Calculated properties

formula  symmetry  theory  remark  net magnetic moment μ [μB/atom]
Cs2 F6 Ga1 Tl1  R3, rhombohedral  r²SCAN  -  0.00
Cs2TlGaH4  Amm2  r²SCAN  -  0.00
LaNi4B  P6/mmm  r²SCAN  -  0.00
Bi3 Cs13 F4  Im-3m, cubic  r²SCAN  -  0.00
VCo2Pt2  R-3m  r²SCAN  the magnetic order is undecided  0.72
Co2 H4 Y1  I4₁/a, tetragonal  r²SCAN  -  0.20
PrI2Br  Cmcm  r2SCAN+rVV10  4f moments left out  0.00
Ga1 Hf2 Rh4 Sb1  P4/mmm, tetragonal  r²SCAN  -  0.00